DFT results

## amorphous GeO2, reaction Ge-O + NH3 → Ge-NH2 + H-O of one molecule with one Ge-O bond, at one 1.76 Å bond picked as typical, with the attacked Ge bonded to O at 1.76, O at 1.76, O at 1.76 and O at 1.77 Å, and the leaving O to 2 Ge at an angle of 126° to the bond, with the molecule beside it, before it reacts
r2SCAN+rVV10 results
remark: a learned potential made the glass; other bonds change too
distance between the attacked Ge and the leaving O: 1.77 angstrom
distance from the molecule-derived N to the attacked Ge site: 4.02 angstrom
N–H distance (N from the molecule, H the transferred atom): 1.03 angstrom
distance between the leaving-group oxygen and the transferring hydrogen: 3.14 angstrom